{"formula": "trigonal ScGe3Te6", "sg": "P312", "xc": "DFT-r2SCAN", "E_form [eV/atom]": -0.4}
{"formula": "orthorhombic CdTa2O6", "sg": "Pnma", "xc": "DFT-r2SCAN", "mass density [g/cm^3]": 8.57, "decomposition energy (negative if stable) [meV per atom]": 11, "cohesion energy [eV/atom]": 6.52}
{"formula": "tetragonal KAcS2 (103) surface", "sg": "P4/mmm", "xc": "r2SCAN+rVV10", "remark": "perhaps lowered by a distortion", "surface energy γ [J m⁻²]": 0.6}
{"formula": "α-IrSn4 (01-12) surface", "xc": "DFT-r2SCAN", "surface energy γ [J m⁻²]": 0.8}